- AuBa2La (No. 99): DFT-PBEsol (remark: without LO-TO splitting) top zone-centre optical mode 92 cm⁻¹
- ScAgSe2 (P-3m1), In substituting for Sc, 1 in 9: DFT-PBEsol calculated electronic gap between occupied and empty levels 0.114 eV
- Ba2LaRhO6 (Fm-3m), (110) surface, 12.0 Å film: DFT-PBEsol net magnetic moment μ 0.20 μ_B/atom
- (11-20) BaO6RhTe surface (No. 149), 10.5 Å film: WC EA 4.93 eV